Computed values

Compound, Method, Remark, Ea relative to separately adsorbed reactants [eV]
reaction Ru(C6H6)* + O* → Ru(cyclo[CCHCHCHCHCH])* + OH* on Ru(10-15), optB88-vdW//rev-vdW-DF2, the same calculation in rev-vdW-DF2 missed its lab check, 1.83